First-principles data

Sr5Cu2Zn5 [C2/m]; r²SCAN; mean Bader basin volume (Sr): 22.2 Å³; mean Bader basin volume (Cu): 25.0 Å³; mean Bader basin volume (Zn): 33.5 Å³
NbCo2Pd [P4/mmm]; r²SCAN; mean Bader basin volume (Nb): 12.4 Å³; mean Bader basin volume (Co): 11.9 Å³; mean Bader basin volume (Pd): 15.8 Å³
Ni12Ga3Ge [P4/mmm]; r²SCAN; mean Bader basin volume (Ni): 11.0 Å³; mean Bader basin volume (Ga): 10.9 Å³; mean Bader basin volume (Ge): 12.3 Å³
Ba6AgIn3 [P21/m]; r²SCAN; mean Bader basin volume (Ba): 34.5 Å³; mean Bader basin volume (Ag): 46.1 Å³; mean Bader basin volume (In): 49.7 Å³
Pd12CuAl3 [No. 123]; r²SCAN; mean Bader basin volume (Pd): 16.5 Å³; mean Bader basin volume (Cu): 11.3 Å³; mean Bader basin volume (Al): 7.1 Å³
Ti2VRh [No. 123]; r²SCAN; mean Bader basin volume (Ti): 11.0 Å³; mean Bader basin volume (V): 16.9 Å³; mean Bader basin volume (Rh): 21.1 Å³
FrRbH2 [P4/mmm]; r²SCAN+rVV10; mean Bader basin volume (Fr): 46.2 Å³; mean Bader basin volume (Rb): 33.3 Å³; mean Bader basin volume (H): 20.6 Å³
KRh2Se4 [No. 10]; r²SCAN+rVV10; mean Bader basin volume (K): 22.9 Å³; mean Bader basin volume (Rh): 15.3 Å³; mean Bader basin volume (Se): 29.0 Å³